DFT results

According to hybrid DFT (HSE06), K₂TeF₂Cl₄ (I4/mmm, #139) has a ρ of 2.642 g/cm^3, an average nearest-neighbour interatomic distance of 2.575 Å and a unit cell dimension a of 7.264 Å.
At the DFT (PBEsol) level, Cr₂Ir₃Zn (P4/mmm, #123) shows a ρ of 15.85 g/cm^3, an average nearest-neighbour interatomic distance of 2.574 Å, a unit cell dimension a of 2.692 Å, a c of 10.78 Å and a mean bond length between the Cr site and its 12 nearest neighbours of 2.618 Å.
At the r2SCAN+D3(BJ) level, PF₄ (P1, #1) shows a ρ of 2.497 g/cm^3, an average nearest-neighbour interatomic distance of 1.567 Å, a unit cell dimension a of 4.709 Å, a unit-cell parameter b of 4.768 Å, a c of 7.016 Å and an average distance from the P site to its first coordination shell of 1.740 Å.
At the hybrid DFT (HSE06) level, LaYO3 (R-3) (R-3 order with 56% unlike pairs) shows a ρ of 5.791 g/cm^3, an average nearest-neighbour interatomic distance of 2.263 Å, a unit cell dimension a of 5.974 Å and a c of 30.70 Å.
According to rev-vdW-DF2, BaPbZn₂O₂S₂ (P3m1, #156) has a ρ of 5.810 g/cm^3, an average nearest-neighbour interatomic distance of 2.182 Å, a unit cell dimension a of 3.942 Å and a c of 12.14 Å.
According to hybrid DFT (HSE06), Zn₅In₂Se₈ (I4̄m2, #119) has a ρ of 5.221 g/cm^3, an average nearest-neighbour interatomic distance of 2.466 Å, a unit cell dimension a of 8.104 Å, a c of 11.51 Å and an average distance from the Se site to its first coordination shell of 2.519 Å.
According to DFT (r2SCAN), Sc₃CoCu₂Al₃ (P6̄2m, #189) has a ρ of 4.567 g/cm^3, an average nearest-neighbour interatomic distance of 2.592 Å, a unit cell dimension a of 6.832 Å, a c of 3.614 Å and a mean bond length between the Co site and its 9 nearest neighbours of 2.566 Å.
At the DFT (r2SCAN) level, fcc palladium shows a ρ of 11.79 g/cm^3, an average nearest-neighbour interatomic distance of 2.767 Å, a unit cell dimension a of 3.914 Å and a minimum nearest-neighbour distance for Pd of 2.767 Å. In experiments on it, the density is 11.995 g/cm³ (293 K, X-ray) and a = 3.88 Å.